{"compound": "3C-SiC (F-43m) with Ti on 6.25% of the Si sites (3.0×10²¹ cm⁻³)", "system": "periodic array of neutral dopants, at the undoped r2SCAN lattice, no spin-orbit coupling", "method": "LAK on r2SCAN geometries", "remark": "not checked against measurements", "number of free carriers per dopant atom in the host bands": 0.00}
{"compound": "*CH₃CH₂OH → *CH₂CH₂OH + *H on N(CH₃)₂*-precovered Mo(110), 4.5 N(CH₃)₂* nm⁻²", "system": "1.12 nm² cell", "method": "harmonic transition-state theory on RPBE//rev-vdW-DF2", "remark": "the layer rearranges into a higher form than its reference, and a lower one may exist; the reactant is unbound in this method, so this means little", "log10(kf/s⁻¹) at 200 °C": 1.0, "log10(kf/s⁻¹) at 300 °C": 3.0, "log10(kf/s⁻¹) at 400 °C": 4.4}
{"compound": "tin on the gallium site with added fluorine near the interface of a-HfO₂ on a-InGaZnO₄", "system": "1.1 Å into the amorphous InGaZnO4 from interface 1", "method": "hybrid DFT (HSE06)", "remark": "one site in one model; the passivant doesn't stay bonded at the defect", "total spin magnetisation in charge state +2 [μB]": 0.00}
{"compound": "amorphous indium-zinc oxide (1:1 In:Zn)", "system": "In atom (bonded to 6 O; 2.65 Å from the defect) at interstitial H (charge -1; as a hydroxyl; nearest metals In at 2.5 Å, In at 2.7 Å, In at 2.8 Å, In at 2.8 Å and In at 3.1 Å)", "method": "HSE06 on r2SCAN geometries", "remark": "such values missed their lab check, which had only other elements; a learned potential made the glass; it may ionize in a larger cell; metals trap two of the electrons, and in HSE06 such forms are almost never as stable as charge +1", "¹¹⁵In quadrupolar coupling constant C_Q [MHz]": 146}